1. vanadyl arsenate (VO(AsO₄)) (P4₂/mbc), (111) face: r²SCAN+rVV10 surface formation energy 0.75 J m-2
2. NaBaGeTaO₆(210) (F4̄3m): DFT (r2SCAN) surface formation energy 1.18 J m-2
3. Pt₄CuBe₂ intermetallic (I4/mmm), (001) face: DFT (r2SCAN) surface formation energy 1.84 J m-2
4. Ba₂RhPd intermetallic (Cm), (112) face: DFT (r2SCAN) surface formation energy 0.61 J m-2
5. AlCoAcLaO₆(112̄) (P2₁/m), without spin polarization: DFT (r2SCAN) surface formation energy 1.66 J m-2
6. CH(0001) (P3̄m1): r²SCAN+D4 surface formation energy 0.10 J m-2
7. MgAl2GeSb4 (I-42m), (102) surface: r²SCAN+rVV10 surface formation energy 0.70 J m-2
8. Mg4Sc5In3S16 (R-3m), (10-11) surface: r²SCAN+rVV10 surface formation energy 0.86 J m-2
9. Mg4ZrS5 (P63/mmc), (10-13) surface: DFT (r2SCAN) (remark: may be polar) surface formation energy 1.08 J m-2
10. osmium gallium germanide Os₃Ga₂Ge₃ (P4̄n2), (103) face: DFT (r2SCAN) (remark: may be polar) surface formation energy 1.71 J m-2
11. Pa₃CsO₂N₄(001) (P4/mmm): r²SCAN+rVV10 (remark: may be polar) surface formation energy 1.14 J m-2
12. holmium oxyfluoride (HoOF) (Pnma), (301) face: DFT (r2SCAN) surface formation energy 1.07 J m-2